Computed values

Mn2CoPtNi12 (I4/mmm) was studied in GGA-PBEsol, where its D(E) averaged from about 0.4 eV below to about 0.4 eV above E_F equals 1.297 states/eV per atom, its spin polarisation near the Fermi level equals -34.24 % and its maximum local spin moment equals 3.187 μB.

InSb (Pmmn) (ε = -2.25% along [100], all other strain components zero) was studied in PBE+D3(BJ), where its theoretical E_g equals 0.00 eV. When unstrained InSb (sphalerite, F-43m) is measured, the band gap is 0.18 eV (at Γ).